With LDA, we obtain for ScNbCo2Sb2 (space group No. 160) a calculated smallest direct gap of 1.216 eV. Calculations on a HfSnO4(100) slab (space group No. 65) (6.7 Å thick film) with rSCAN yield a calculated smallest direct gap of 2.305 eV. With PBE+U, we obtain for ordered Hf0.5Ti0.5O2 (space group No. 12) a calculated smallest direct gap of 3.646 eV. With r2SCAN, we obtain for a Ge2Si(11-20) slab (space group No. 156) (H-terminated 7.9 Å slab) a calculated smallest direct gap of 1.476 eV.